First-principles data

SG4 run on SnSi₂O₆ (space group C222) (remark: doubtful: the cell and its end members may not have kept one structure) finished: mixing enthalpy with respect to P6222 SiO₂ and P6222 SnO₂ = 2.872 meV/atom